formula & functional & remark & change in enthalpy on reaction, ΔH, at 298 K [eV] \\
\hline
reaction Co(CO)3(NO)(g) + 2 SiH4(g) → CoSi2(s) + 3 CO(g) + 3/2 H2(g) + NH3(g) + H2O(g) & ωB97M(2) with measured sublimation enthalpies and rev-vdW-DF2's formation energy of the solid & the same calculation in ωB97M-V missed its lab check & -1.44 \\